tetragonal IrNi$_{3}$Y$_{2}$Ge$_{4}$ (space group P-4m2, No. 115); r²SCAN; germanium 4s occupation number per atom: 1.4; DOS-weighted average of E − E$_{F}$ over occupied Ge 4s states: -9.47 eV; germanium 4p occupation number per atom: 3.0; DOS-weighted average of E − E$_{F}$ over occupied Ge 4p states: -3.86 eV
rhombohedral Ni$_{6}$Nb$_{4}$Ta$_{3}$ (space group R-3m, No. 166); r²SCAN; width of the hyperbolic frequency range: 0.00 eV; interband ε$_{2}$ averaged over 800–2500 nm: 66
trigonal NpU$_{2}$Rb$_{3}$O$_{9}$ (space group P-3m1, No. 164); r²SCAN; E_above_hull: 19 meV/atom; E$_{coh}$: 5.98 eV per atom; density ρ: 7.60 g cm⁻³; formation energy per atom including spin-orbit coupling: -3.133 eV per atom
Ca3Mg4Ge4 (space group Immm); r²SCAN; ε$_{2}$^inter(0.5 eV): 1.2; ε$_{2}$^inter(0.75 eV): 1.5; ε$_{2}$^inter(1 eV): 1.7; ε$_{2}$^inter(1.25 eV): 2.6; ε$_{2}$^inter(1.5 eV): 6.9; ε$_{2}$^inter(2 eV): 18
Fe6Pd12Zn (space group R-3); r²SCAN; Fe local moment: 3.37 μ_B
orthorhombic HgMgTe$_{2}$ (space group Pmn2$_{1}$, No. 31); r2SCAN+rVV10; mean Mg Bader volume: 7.7 Å³; mean Hg Bader volume: 29.7 Å³; mean Te Bader volume: 49.4 Å³
Y6P3TeS2 (space group C2/m); r²SCAN; width of the hyperbolic frequency range: 0.00 eV; interband ε$_{2}$ averaged over 800–2500 nm: 4.7
monoclinic VPO$_{4}$Cl (space group C2/c, No. 15); r2SCAN+U; effective mass of electrons at an angle of 2° to [101]: 1.2 m_0; effective mass of electrons at an angle of 5° to [10−1]: 18 m_0; effective electron mass in the b direction: 24 m_0